DFT results

At the DFT (r2SCAN) level, rhombohedral Ag₆SeF₁₂ (#148) shows an average volume per atom of 15.0 Å^3/atom. According to DFT (r2SCAN), Mg2SnSiP4 (I-4) has a Frohlich mass (hole) of 0.83 m_e and a Fröhlich effective mass for electrons of 0.48 m_e. According to DFT (r2SCAN), cubic RuTe₂ has a phonon free energy at 50 K of 30 meV atom⁻¹, a phonon free energy at 100 K of 27 meV atom⁻¹, a phonon free energy at 200 K of 9 meV atom⁻¹, a phonon free energy at 298 K of -19 meV atom⁻¹, a phonon free energy at 600 K of -151 meV atom⁻¹ and a phonon free energy at 1000 K of -385 meV atom⁻¹. According to DFT (r2SCAN), trigonal SrPdTeO₆ (#149) has a formation energy per atom of -1.52 eV atom⁻¹. At the r2SCAN + spin-orbit coupling level, electron transport in trigonal YCuSeS (#156) shows a thermopower S with 1e+18 carriers/cm³ at 600 K of -752 μV/K, a thermopower S with 1e+19 carriers/cm³ at 600 K of -554 μV/K, a thermopower S with 1e+20 carriers/cm³ at 600 K of -356 μV/K and a thermopower S with 1e+21 carriers/cm³ at 600 K of -164 μV/K. According to r2SCAN + spin-orbit coupling, Be2SnSiP4 (I-4) has an undoped conductivity σ divided by scattering time τ at 600 K of 5.5e-05 ×10¹⁸ per Ω m s and an undoped conductivity σ divided by scattering time τ at 900 K of 0.0048 ×10¹⁸ per Ω m s. At the DFT (r2SCAN) level, Al2(CN2)3 (R-3c) (at 600 K) shows a frequency at 50% cumulative lattice thermal conductivity for 100 nm grains of 131 cm⁻¹ and a frequency at 90% cumulative lattice thermal conductivity for 100 nm grains of 365 cm⁻¹. At the DFT (r2SCAN) level, hexagonal Li₃As (#194) shows a minimum Li–As interatomic distance of 2.51 angstrom and a smallest lithium–lithium separation d_min of 2.57 angstrom. According to r2SCAN + spin-orbit coupling, holes in AgZnVO4 (I-4) (remark: The holes are so heavy that they may hop rather than move in bands, which the calculation assumes) has a thermopower S with 1e+18 carriers/cm³ at 300 K of 831 μV/K, a thermopower S with 1e+19 carriers/cm³ at 300 K of 633 μV/K, a thermopower S with 1e+20 carriers/cm³ at 300 K of 434 μV/K and a thermopower S with 1e+21 carriers/cm³ at 300 K of 236 μV/K. According to r2SCAN + spin-orbit coupling, electron transport in orthorhombic Cu₃NbSe₂S₂ (#35) has a thermopower S with 1e+18 carriers/cm³ at 900 K of -745 μV/K, a thermopower S with 1e+19 carriers/cm³ at 900 K of -547 μV/K, a thermopower S with 1e+20 carriers/cm³ at 900 K of -350 μV/K and a thermopower S with 1e+21 carriers/cm³ at 900 K of -158 μV/K. According to DFT (r2SCAN), NdZnAsO (P4/nmm) (at 300 K) has a frequency at 50% cumulative lattice thermal conductivity for 100 nm grains of 80 cm⁻¹ and a frequency at 90% cumulative lattice thermal conductivity for 100 nm grains of 391 cm⁻¹. At the DFT (r2SCAN) level, orthorhombic CuGaSeS (#24) (for T = 300 K) shows a frequency at 50% cumulative lattice thermal conductivity for 100 nm grains of 50 cm⁻¹ and a frequency at 90% cumulative lattice thermal conductivity for 100 nm grains of 95 cm⁻¹.